First-principles data

formula & space group & system & method & result \\
\hline
TiHf$_{4}$NbC$_{6}$ & No. 156 & Nb$_{\mathrm{Ti}}^{×}$, calculated in a cell of 48 atoms & r2SCAN+SOC & density of states within about 0.4 eV of the Fermi level 0.192 states/eV per atom \\
CaMnF$_{6}$ & No. 12 & (100)-oriented surface, slab thickness = 11.7 Å & r²SCAN & ionization energy 9.02 eV \\
BaPt4Ge12 & Im-3 & Al substituting for Ge, 4.17% Al & HSE12s & density of states within about 0.4 eV of the Fermi level 0.406 states/eV per atom \\
YRh$_{4}$Ga$_{6}$ & No. 187 & - & GGA-PBEsol & density of states within about 0.4 eV of the Fermi level 0.398 states/eV per atom \\